Calculated properties

Co2 In9 Sr1 (space group P6/mmm) by DFT-PBEsol -> bulk modulus K 64 GPa